{"formula": "(010)-oriented monoclinic HfO2 between two (001)-oriented TiN electrodes with O added at an areal density of 7.5 nm⁻²", "case": "Ti atom (bonded to 4 N at 1.93 to 2.19 Å and 1 C at 2.08 Å; bonded to the added C; 0.3 Å into the electrode from the electrode's outer plane) at C on O's site (1.0 Å outside the electrode's outer plane) in a stack", "xc": "LAK ΔSCF on r²SCAN geometries", "remark": "atoms' shifts narrowly missed their lab check; one small model of the interface; includes a wider rearrangement of the stack; atoms move off their sites", "core-level Ti 2p binding-energy shift (relative to the same atom without the defect) [eV]": -0.45}
{"formula": "monoclinic ZrO2(010) between TiN(001) electrodes with 5.5 more O per nm²", "case": "Ti atom (bonded to 1 H at 1.75 Å and 6 N at 2.12 to 2.27 Å; bonded to the added H; 4.3 Å into the electrode from the electrode's outer plane) at interstitial H (3.3 Å into the electrode from the electrode's outer plane) in a stack", "xc": "PBEsol ΔSCF on r²SCAN geometries", "remark": "atoms' shifts narrowly missed their lab check; one small model of the interface; a lower structure may be missing", "core-level Ti 2p binding-energy shift (relative to the same atom without the defect) [eV]": 0.00, "initial-state part of the Ti 2p shift (relative to the same atom without the defect) [eV]": -0.03, "final-state (screening) part of the Ti 2p shift (relative to the same atom without the defect) [eV]": 0.03}
{"formula": "wurtzite AlN", "case": "Ti-on-Al substitution next to a Ca-on-Al substitution, charge 0, atom: Ti with 4 N at 1.85 to 1.96 Å, part of the defect", "xc": "HSE06 ΔSCF on r²SCAN geometries", "remark": "such values missed their lab check, which had only other elements", "core-level Ti 2p binding-energy shift (relative to Ti on Al's site at charge +1) [eV]": -0.77}